{"compound": "ordered Sc0.5Al0.5N", "space_group": "No. 123", "system": "neutral Sc monovacancy, 64-atom simulation cell, with respect to the elemental phases", "method": "DFT (PBEsol)", "ΔEf [eV]": 9.09}
{"compound": "ε-GaSe", "system": "two-dimensional structure, thickness of 4 layers", "method": "PBE+D3(BJ)", "cleavage energy Ecl [J/m²]": 0.30}
{"compound": "PdSe2", "space_group": "Pa-3", "system": "(001) surface, 12.5 Å film", "method": "PBE+rVV10L", "calculated band gap Eg [eV]": 0.00, "experiment": "bulk PdSe2 (Pbca): band gap 0.4 eV (thermal gap)"}
{"compound": "CaZrBi2(11-20)", "space_group": "No. 166", "system": "d_slab = 4.3 Å", "method": "DFT (PBE)", "specific surface energy [J/m²]": 0.57}
{"compound": "IrRh2Al3", "space_group": "No. 164", "method": "DFT (PBE)", "V/N [Å³ per atom]": 13.6}
{"compound": "Fe2CoNi(110)", "space_group": "No. 123", "system": "d_slab = 6.1 Å", "method": "DFT (LDA)", "E_vac − EF [eV]": 5.25}
{"compound": "ScGe2SbSe5", "space_group": "No. 156", "system": "two-dimensional structure, 1-layer", "method": "optB88-vdW", "remark": "doubtful", "electron affinity χ [eV]": 5.51}
{"compound": "1T-NiTe2", "space_group": "P-3m1", "system": "(10-10) surface, 9.9 Å film", "method": "DFT (PBEsol)", "mean density of states in a window of roughly ±0.2 eV centred on EF [states/eV per atom]": 0.496}
{"compound": "ordered InSe0.5S0.5", "space_group": "No. 164", "system": "two-dimensional structure, 1-layer", "method": "DFT (LDA)", "cleavage energy Ecl [J/m²]": 0.20}
{"compound": "GeC", "space_group": "No. 187", "system": "two-dimensional structure, thickness of 3 layers", "method": "AM05", "E_vac − E_VBM [eV]": 4.89}
{"compound": "HfTa2C3", "space_group": "P2/m", "system": "Si substituting for C (site 2 of 4), 8.33% Si", "method": "DFT (PBEsol)", "mean density of states in a window of roughly ±0.4 eV centred on EF [states/eV per atom]": 0.297}
{"compound": "CoNi3Si8", "space_group": "Cmmm", "system": "As substituting for Si (next to 2 Co, 2 Ni and 6 Si), 6.25% As", "method": "DFT (PBEsol)", "mean density of states in a window of roughly ±0.4 eV centred on EF [states/eV per atom]": 0.250}